DFT-LDA run on S3 Se1 Sn1 V1 in No. 156 (remark: doubtful: it includes the strain energy of another functional's geometry) finished: E_f = -0.6 eV per atom